Simulation summary

triclinic NaAsP₂S₆ [P1] | G0W0 with the Bethe-Salpeter equation (from r²SCAN) | lowest direct excitonic transition energy from G₀W₀ and the Bethe–Salpeter equation 2.87 eV | computed exciton binding energy included in the optical gap 0.56 eV